A sodium dopant on a zirconium site in rhombohedral Be₁₇Zr₂ [R3̄m] (1 of 4 replaced) was studied in vdW-DF3-opt1 (remark: doubtful: it includes the strain energy of another functional's geometry), where its energy of substitution equals 3.80 eV. cubic ScRu₂Bi(110) [Fm3̄m] (film 9.1 angstroms in thickness) was studied in PET-MAD-S 1.6 (machine-learned potential), where its E_surf equals 1.59 J/m2. Within PET-OMAD-S (machine-learned potential), the (110) surface of Pt5Au [P4/mmm] (9.9 Å film) is found to have an E_surf of 1.91 J/m2. tetragonal ordered LiBr₀.₅I₀.₅(110) [I4̄2d] (film 4.3 angstroms in thickness) was studied in DFT-LDA, where its electron affinity (EA) equals 2.41 eV. Within DFT (PBEsol), orthorhombic CaCo₂Ga₃ [Cmcm] is found to have a density of states N(E) averaged over approximately EF ± 0.4 eV of 0.685 states/eV per atom. tetragonal Al₂Te₂Se [I4₁md] was studied in WC, where its formation energy per atom equals -0.48 eV per atom. Pt9LiAg2 [P-3m1] was studied in r2SCAN meta-GGA, where its mass density equals 17.96 g/cm3, its mean nearest-neighbour distance equals 2.750 Å, its lattice parameter along the a axis equals 5.561 Å, its cell length c equals 6.831 Å, its mean separation ⟨d⟩ between silver and its 12 closest neighbors equals 2.796 Å and its mean separation ⟨d⟩ between lithium and its 12 closest neighbors equals 2.759 Å. Within optB88-vdW, tetragonal Ti₄IrRh(101) [P4/mmm] (film 5.8 angstroms in thickness) is found to have a density of states N(E) averaged over approximately EF ± 0.2 eV of 1.072 states/eV per atom. Within rMS-RPBEl, a molybdenum dopant on a vanadium site in cubic VIr₃ [Pm3̄m] (1 of 8 replaced) is found to have a density of states N(E) averaged over approximately EF ± 0.4 eV of 0.612 states/eV per atom. Within r2SCAN meta-GGA, Hg2SeS [Cm] is found to have a shear modulus (VRH average) of 13.46 GPa, a Young's modulus (Voigt–Reuss–Hill average) of 37.22 GPa, a maximum phonon frequency at Γ (simulation cell) of 255.8 cm-1, an excess enthalpy over a mechanical mixture of P63mc HgSe and P63mc HgS of 5.242 meV/atom, a Poisson's ratio (Voigt–Reuss–Hill average) of 0.382 and a longitudinal sound speed in the polycrystalline material of 3.039 km/s. Within PET-OMat-S (machine-learned potential), rhombohedral Sc₄Pd₂AuGa [R3̄m] is found to have a formation energy per atom of -0.80 eV per atom. A neutral gallium vacancy defect (site 2 of 2) in monoclinic MgGa₂SnN₄ [Pm] (32-atom host supercell, chemical potentials taken from the elemental phases) was studied in MACE-MPA-0 (machine-learned potential), where its E_form equals 7.01 eV. Within DFT (PBEsol), a neutral copper-on-aluminum antisite defect (site 1 of 4) in triclinic Co₃Cu₃Al₈ [P1̄] (periodic cell with 28 atoms) (remark: doubtful: it relaxed to a cell whose proportions differ from the given one's by over 8%) is found to have a density of states N(E) averaged over approximately EF ± 0.4 eV of 0.437 states/eV per atom. Within HSE06 hybrid DFT, monoclinic Ba₅CaSi₁₂ [C2/m] (dopants on mutually distant sites) is found to have a density of states N(E) averaged over approximately EF ± 0.4 eV of 0.451 states/eV per atom. Within r2SCAN meta-GGA, a germanium dopant on a phosphorus site (8-fold site) in monoclinic Sr₃Cd₂P₄ [C2/m] (1 of 16 replaced) is found to have an energy of substitution of 1.14 eV. Within PBEsol+DMFT, CrSn4Se8 [R-3m] is found to have a maximum long-time d-shell magnetic moment in the paramagnetic phase of 3.422 μB and a maximum instantaneous local moment of a d shell of 3.633 μB. Within DFT (PBEsol), the (10-10) surface of CoAg [P-3m1] (4.7 Å film) (remark: doubtful: this method may have relaxed the cell to another structure than the given one) is found to have a density of states N(E) averaged over approximately EF ± 0.2 eV of 0.961 states/eV per atom, a DOS spin polarization near EF of -69.19 % and a largest atomic spin magnetic moment of 1.810 μB. Within DFT (PBEsol), a neutral barium vacancy defect (next to 3 Au) in tetragonal Ba₈Au₅Ag [I4̄] (28-atom host supercell, chemical potentials taken from the elemental phases) is found to have an E_form of 1.24 eV. Within AK13, a hydrogen dopant on an oxygen site (site 3 of 9) in triclinic Cu₃Mo₂O₉ [P1̄] (1 of 18 replaced) is found to have a total magnetization of the cell of 4.999 μB and a largest atomic spin magnetic moment of 0.576 μB. Ti2ZrMoSe6S2 [C2] was studied in r2SCAN meta-GGA (remark: doubtful: it includes the strain energy of another functional's geometry), where its excess enthalpy over a mechanical mixture of C2/m Ti₂ZrMoSe₈ and C2/m Ti₂ZrMoS₈ equals 0.669 meV/atom. Within SevenNet-0 (machine-learned potential), the (11-20) surface of TiNb2N3 [P-6m2] (4.4 Å film) is found to have an E_surf of 2.26 J/m2. Within DFT (PBEsol), a thin film exposing the (112̄0) face of Sc₂Ag₂C (≈10-Å-thick layer, indices in the ordered crystal's lattice basis) is found to have a work function φ of 3.12 eV. A neutral germanium-on-beryllium antisite defect in trigonal BeAcGeH [P3m1] (periodic cell with 36 atoms) was studied in DD-RSH-CAM, where its computed gap between the highest occupied and lowest unoccupied levels equals 0.079 eV. Within PET-OMat-S (machine-learned potential), rhombohedral Pt₂AuSn₄ [R3̄m] is found to have a formation energy per atom of -0.43 eV per atom. Ag substituting for Ir (next to 8 Cu, 2 Ir and 2 Pt) in Ir3PtCu4 [C2/m] (8.33% Ag) was studied in HISS, where its density of states N(E) averaged over approximately EF ± 0.4 eV equals 0.532 states/eV per atom. trigonal BaIrPdO₆(112̄0) [P312] (film 10.5 angstroms in thickness) was studied in HSE12s, where its largest atomic spin magnetic moment equals 0.762 μB. A hydrogen dopant on a nitrogen site (site 1 of 2) in monoclinic Nb₃CN₂ [P2₁] (1 of 8 replaced) was studied in PET-MAD-S 1.6 (machine-learned potential), where its energy of substitution equals 2.23 eV. Within r2SCAN+D3(BJ)+SOC, the (11-20) surface of PtPd3 [P-6m2] (4.1 Å film) (remark: doubtful: it includes the strain energy of another functional's geometry) is found to have an E_surf of 2.31 J/m2. A neutral indium vacancy defect (site 2 of 2) in monoclinic ordered In₀.₆Ga₀.₄P [C2] (30-atom host supercell, chemical potentials taken from the elemental phases) was studied in r2SCAN+D3(BJ)-ATM, where its E_form equals 4.75 eV. cubic Co₆BSn₂(111) [Fm3̄m] (film 8.6 angstroms in thickness) was studied in r2SCAN meta-GGA (remark: doubtful), where its magnetization M equals 0.81 μB/atom. Within MACE-MPA-0 (machine-learned potential), a tungsten dopant on a titanium site (next to 4 Co, 1 Ir and 9 Ti) in tetragonal Ti₄IrCo [P4/mmm] (1 of 16 replaced) is found to have an energy of substitution of 0.67 eV. monoclinic Co₂Cu₅(100) [C2/m] (film 8.2 angstroms in thickness) was studied in HSE06 hybrid DFT, where its density of states N(E) averaged over approximately EF ± 0.2 eV equals 0.295 states/eV per atom, its DOS spin polarization near EF equals -11.13 % and its largest atomic spin magnetic moment equals 2.053 μB.